Calculated properties

At the optB88-vdW//r2SCAN+rVV10 level, the reaction C4H12NOSi* + H* → C4H13NOSi at a full inhibitor layer of bis(dimethylamino)dimethylsilane (bound by SiMe2(NMe2)2 + H* → SiC4H12N* + C2H7N; 2.1 per nm²) on amorphous SiO$_{2}$ film surface with an areal OH density of 4.1/nm² (1.45 nm² cell) (remark: r2SCAN+rVV10 missed its lab check on layers' densities and losses; a lower path may exist; one patch of a glass that a learned potential made; the products lie above the transition state; the slab has a lower form) shows an activation energy E$_{a}$ of 1.60 eV. According to r2SCAN+rVV10, the reaction N-H* + Hf(MeCp)2Me(OMe) → N-Hf(MeCp)2Me* + MeOH (with that N pulled off the surface, so that the unit has no bond to the surface; Hf(MeCp)2Me(OMe) = methoxo(methyl)bis(methylcyclopentadienyl)hafnium) on AlN(0001), with NH2 on three in four of the top Al atoms and NH3 on the rest (1.00 nm² cell) (remark: this method missed its lab check on barriers; a higher saddle may lie on the way; the polar slab has an unscreened field) has a barrier height measured from the adsorbed state of 2.49 eV and an apparent barrier (transition state vs. separated reactants) of 1.67 eV. At the rev-vdW-DF2//r2SCAN+rVV10 level, the reaction AsH3(g) → AsH2* + H* (dissociative adsorption) at the two atoms of one dimer (bare Si and bare Si) on clean Si(001)-2x1 with its in-plane lattice constant changed by −3.0% (2.22 nm² cell) (remark: r2SCAN+rVV10 missed its lab check on barriers) shows a ΔE‡ (from the adsorbed state) of 0.61 eV, an apparent activation energy (TS relative to the separated reactants) of -0.25 eV and a reverse reaction barrier of 1.97 eV. At the ωB97M-V//r2SCAN+rVV10 level, the reaction O-H* + Hf(MeCp)2Me(OMe) → O-Hf(MeCp)2Me* + MeOH (first ligand exchange) on hydroxylated monoclinic HfO2(-111), with 2.3 terminal OH and 2.3 bridging OH per nm² (1.31 nm² cell) (remark: r2SCAN+rVV10 missed its lab check on barriers; a lower path may exist) shows a ΔE‡ (from the adsorbed state) of 0.62 eV, an apparent activation energy (TS relative to the separated reactants) of -1.06 eV, a barrier for the back reaction out of an intermediate of 0.40 eV and an overall energy barrier including desorption (largest rise from any state to a later one) of 0.65 eV. At the HSE06-D3(BJ)//r2SCAN+rVV10 level, the etch step (*N)2(*NH)SiF + CHF3(g) → (*N)2SiF2···*NH(CHF2) (CHF3 adding across the Si-N back bond (to *NH)) on β-Si3N4(0001) with 6.0 F and 6.0 NH per nm² (1.50 nm² cell) (remark: r2SCAN+rVV10 missed its lab check on barriers) shows a barrier height ΔE‡ above the adsorbed pre-reaction complex of 4.01 eV, an E(TS) − E(separated reactants) of 3.79 eV, an activation energy of the reverse reaction of 0.69 eV and an overall barrier height (largest energy of any state relative to any preceding state) of 4.01 eV. According to rev-vdW-DF2//r2SCAN+rVV10, the reaction PH3(g) → PH2* + H* (dissociative adsorption; PH2 goes to the Si atom and H to the Ge atom) at the two atoms of one dimer (bare Ge and bare Si) on bare germanium (001) wafer surface, 2×1 reconstructed (2.56 nm² cell) (remark: r2SCAN+rVV10 missed its lab check on barriers) has a ΔE‡ (from the adsorbed state) of 0.81 eV, an apparent activation energy (TS relative to the separated reactants) of -0.20 eV and a reverse reaction barrier of 1.30 eV. At the r2SCAN+rVV10 level, the reaction O-H* + MoO2Cl2 → O-MoOCl2(OH)* on amorphous InGaZnO4 with 6.9 OH per nm² (1.16 nm² cell) (remark: this method missed its lab check on barriers; a lower path may exist; one patch of a glass that a learned potential made; the adsorbed molecule has a nearly broken bond; the slab has a lower form) shows a barrier height measured from the adsorbed state of 0.86 eV. At the rev-vdW-DF2//r2SCAN+rVV10 level, the reaction Ru(EtCp)(dmpd) → C14H19Ru* + H* (by C-H scission; Ru(EtCp)(dmpd) = (2,4-dimethylpentadienyl)(ethylcyclopentadienyl)ruthenium) on clean (110) facet of W (1.13 nm² cell) (remark: r2SCAN+rVV10 missed its lab check on barriers; crowded by its periodic images; from a constrained structure, not a true saddle; the adsorbed molecule has a nearly broken bond) shows a barrier height measured from the adsorbed state of 2.14 eV. According to r2SCAN on r2SCAN+rVV10 geometries, the reaction Si-O + H2O → Si-OH + H-O of one molecule with one Si-O bond in amorphous silicon oxycarbide with 9% C and no H (modelled as Si42C10O64) (at the bond with the lowest transition state found) (remark: barely checked against measurements; the glass is a bond-switching model; probably about 0.2 eV too low, to judge by coupled cluster on molecules) has an E$_{act}$ with respect to the molecule's most favorable state next to the bond of 0.36 eV. At the rev-vdW-DF2//r2SCAN+rVV10 level, the reaction [C2H3O2]* + Ru(EtCp)(dmpd) → dmpd* + [C2H3O2]Ru(EtCp)* (Ru(EtCp)(dmpd) = (2,4-dimethylpentadienyl)(ethylcyclopentadienyl)ruthenium) at a full inhibitor layer of acetic acid (bound by AcOH → C2H3O2* + ½ H2; 5.6 per nm²) on TiN (100), bare (1.78 nm² cell) (remark: not checked against measurements; from a constrained structure, not a true saddle; its electronic state is in doubt) shows a barrier height measured from the adsorbed state of 5.84 eV.